Simulation summary

Task: estimate the HSE06 on r2SCAN geometries result for a Ga atom (bonded to 4 O at 1.81 to 1.91 Å) (the higher in coupling of 2 such) in low-density a-InGaZnO₄ model with ρ = 4.75 g·cm⁻³ (defect-free, quenched sample 1) (remark: such values missed their lab check; a learned potential made the glass).
Answer: quadrupole coupling C_Q of ⁷¹Ga -18.7 MHz